* tetragonal Zn4Se3F2 [I41/amd, No. 141]: r2SCAN+rVV10 formation enthalpy -1.39 eV per atom
* LiCu3Si2O6 [C2/m]: DFT-HSE06 formation enthalpy -1.88 eV per atom
* cubic BaLaAlTiO6 [F-43m, No. 216]: DFT-r2SCAN formation enthalpy -3.47 eV per atom
* hexagonal Hf9Mo4Ge [P63/mmc, No. 194]: DFT-r2SCAN formation enthalpy -0.23 eV per atom